Computed values

SevenNet-l3i5 (machine-learned potential) gives CoZn5O6 [P3m1, no. 156] (ε_biax = +2% in the (0001) plane) a strain energy of 5.580 meV atom⁻¹ and a mean in-plane stress (negative in compression) of 3.536 GPa.
PBEsol predicts that NiAu [C2/m, no. 12] (ε_biax = -3% in the (100) plane) (remark: doubtful) has a strain energy of 25.68 meV atom⁻¹.
PBE predicts that Sc2InN3 [I4/mmm, no. 139] (ε_biax = -1.5% in the (001) plane) has a strain energy of 6.604 meV atom⁻¹ and a mean in-plane stress (negative in compression) of -5.877 GPa.
MACE-MPA-0+D3(BJ) (machine-learned potential) gives RuPtGeSi [P2_1, no. 4] (ε_biax = -2.25% in the (010) plane) a strain energy of 10.11 meV atom⁻¹ and a mean in-plane stress (negative in compression) of -5.050 GPa.